DFT (r2SCAN) predicts that Ag₅MnF₈ (silver manganese fluoride) (space group P1̄) has a magnetic moment of 0.29 μB per atom.